First-principles data

| Crystal | Case | Theory | Remark | Ea for one-step motion of the whole domain wall, per unit area [mJ/m²] |
|---|---|---|---|---|
| 180-degree domain wall on (11-20) in R3c-phase LiNbO3 | Y wall, both axes perpendicular to the polar direction strained by +3% | DFT-PBEsol | not checked against measurements | 31.1 |